Computed values

Crystal, Symmetry, Method, Result
Ga1 In1 Ni1, "F4̄3m, #216", r2SCAN, volume 17.2 Å³/atom
Mn3RhS6, R-3, r2SCAN, largest spin moment within a sphere 3.80 μB
ThBi, Pm-3m, r2SCAN+rVV10, permittivity at 633 nm (ε1) 18; permittivity at 633 nm (ε2) 19
LiCdScCl6, P-31c, HSE06, theoretical least direct gap 5.21 eV; theoretical band gap with spin-orbit coupling 5.20 eV
La1 Pu2 Rb3 S6, "C2/m, #12", r2SCAN+rVV10, "sizes of spin moments (with spin-orbit coupling, Pu) 4.56 μB; net spin moment (with spin-orbit coupling) 9.69 μB per formula unit"
In1 N1 Y2 Zr1, "P4/mmm, #123", r2SCAN, log moment slope with log volume 2.46; hydrostatic bulk modulus 99.7 GPa
Ga1 P1 Y2, "Cmcm, #63", r2SCAN, permittivity at 633 nm (ε1) 9.3; permittivity at 633 nm (ε2) 13
Ba3GeO, Pnma, r2SCAN+rVV10, bulk over shear modulus 1.84; longitudinal sound speed 3.66 km/s; transverse sound speed 2.06 km/s; mean sound speed 2.29 km/s; Debye temperature 218 K; minimum lattice thermal conductivity 0.44 W/(m K)
RbKSc2S4, P-6m2, r2SCAN shifted to the HSE06 gap, refractive index at 589 nm (across c) 2.42; refractive index at 589 nm (along c) 2.25
Ca3 Ga7 Ni4, "C2/m, #12", r2SCAN, mean Bader basin volume (Ca) 12.9 Å³; mean Bader basin volume (Ni) 17.2 Å³; mean Bader basin volume (Ga) 18.2 Å³
Y7S8, Fm-3m, r2SCAN, plasma frequency 4.39 eV; rms Fermi velocity 7.16 ×10⁵ m/s; resistivity times mean free path 19.5 ×10⁻¹⁶ Ω m²
Cu1 La2 Pd2, "C2/m, #12", r2SCAN, energy of formation -0.65 eV/atom
Hf1 Rh3 Zn2, "P3̄m1, #164", r2SCAN, volume 14.5 Å³/atom
Cl5 K2 Mo1 O1, "I4mm, #107", r2SCAN+U+rVV10, net moment 0.00 μB/atom
Cu1 Ge4 Ni2 O12, "P1̄, #2", r2SCAN+U, "electrons per atom (filled shells, Cu 3d) 9.2; band centre from the valence band top (filled shells, Cu 3d) -3.44 eV; electrons per atom (filled shells, Ni 3d) 8.1; band centre from the valence band top (filled shells, Ni 3d) -2.82 eV; electrons per atom (filled shells, Ge 4s) 0.5; band centre from the valence band top (filled shells, Ge 4s) -8.06 eV"
SrCaTeSe, R3m, r2SCAN+rVV10, field gradient Vzz (Sr) -0.39 ×10²¹ V/m²; field gradient's asymmetry (Sr) 0.00; quadrupole coupling size (Sr) 2.88 MHz; highest NQR line (Sr) 0.480 MHz; field gradient Vzz (Ca) 0.25 ×10²¹ V/m²; field gradient's asymmetry (Ca) 0.00